reaction ZrCp2* → Zr(Cp)* + (Cp)* on Si-terminated ZrSi2(021) (axes c < a < b) by rev-vdW-DF2 (remark: DFT didn't follow the whole path) → stretched Zr-C bond length in the TS geometry (bond breaking) 3.54 Å, absolute value of the transition-state imaginary frequency, frozen slab 73 cm⁻¹, q$_{Bader}$(ads) at the TS 0.33 e, ZPVE correction to the forward barrier height -0.07 eV